Task: estimate the DFT (r2SCAN) result for pyrite-type NiSe2 (Pa-3).
Answer: magnetisation 0.00 T and lead of parallel spins over the best other order -122 meV per magnetic atom

Q: What does r2SCAN+rVV10 give for hexagonal LaPtSb (P63mc)?
A: The calculated band gap is 0.00 eV.

Q: What does DFT (r2SCAN) give for orthorhombic Mn6Na5P6 (Cmm2)?
A: The density is 3.17 g/cm³, the energy above competing phases is 33 meV/atom, the cohesive energy is 3.31 eV/atom and the states at Fermi level is 0.26 per eV per atom.

Task: estimate the DFT (r2SCAN) result for hexagonal P3Ta3Ti2 (P63/mcm).
Answer: energy of formation -0.94 eV/atom

Q: What does PBE0 give for monoclinic F4RbTc (C2/c)?
A: The net moment is 0.00 μB/atom.

Task: estimate the r2SCAN+U result for orthorhombic Li2O6Ti3 (Cmc21) (remark: the magnetic order is undecided).
Answer: net moment 0.18 μB/atom

Q: What does r2SCAN+U give for BaV2(P2O7)2 (P-1) (remark: the magnetic order is undecided)?
A: The net moment is 0.19 μB/atom.

Task: estimate the r2SCAN+U result for orthorhombic CoNaO4Sb (Imma).
Answer: net moment 0.00 μB/atom

Q: What does DFT (r2SCAN) give for Ba5Pt5Ga (Amm2)?
A: The volume is 29.0 Å³/atom.

Q: What does DFT (r2SCAN) give for tetragonal CuF7FeRb (P4mm)?
A: The net moment is 0.00 μB/atom.

Q: What does AFQMC on cohesion (against r2SCAN+rVV10) give for tetragonal GeLi2SrTe4 (I-42m)?
A: The correction by AFQMC to the cohesive energy is -0.09 eV per atom.

Q: What does r2SCAN+rVV10 give for tetragonal SnTe3Tl4 (I4/mcm)?
A: The density is 8.63 g/cm³, the energy above competing phases is 0 meV/atom and the cohesive energy is 2.88 eV/atom.
In experiments on it, the density is 8.65 g/cm³ (tetragonal, calculated from lattice parameters, X-ray density).

Task: estimate the DFT (r2SCAN) result for Fe5CoP3 (Ama2).
Answer: net moment 0.94 μB/atom

Task: estimate the DFT (r2SCAN) result for Mn3Mo2O8 (P1).
Answer: net moment 0.23 μB/atom

Q: What does DFT (r2SCAN) give for monoclinic Ag2AlBS4 (Pc)?
A: The calculated band gap is 2.82 eV.

Task: estimate the rev-vdW-DF2 result for orthorhombic As2GaK3 (Ibam).
Answer: net moment 0.00 μB/atom

Q: What does r2SCAN+rVV10 give for ThCl2F2 (Pnma)?
A: The shear modulus is 24 GPa and the Young's modulus is 62 GPa.

Task: estimate the r2SCAN+rVV10 result for KCrO2 (P63/mmc).
Answer: largest atomic moment 2.43 μB, magnetisation 0.00 T and lead of parallel spins over the best other order -15.1 meV per magnetic atom

Task: estimate the DFT-PBE result for tetragonal H3Ti2 (P-4m2).
Answer: net moment 0.00 μB/atom

Task: estimate the r2SCAN+rVV10 result for orthorhombic As2BaRb4 (Pnma).
Answer: calculated least direct gap 0.30 eV

Q: What does DFT (r2SCAN) give for cubic N4WZn3 (P-43m)?
A: The energy of formation is -0.39 eV/atom.

Task: estimate the r2SCAN+rVV10 result for monoclinic AgBr6Na2Sb (C2/m).
Answer: density 4.35 g/cm³, energy above competing phases 16 meV/atom and cohesive energy 2.77 eV/atom

Q: What does r2SCAN+rVV10 give for tetragonal CsIn2NaTe4 (P4/nbm)?
A: The energy of formation is -0.80 eV/atom.

Q: What does r2SCAN+rVV10 give for V2MoO8 (P1) (no spin)?
A: The energy of formation is -2.31 eV/atom.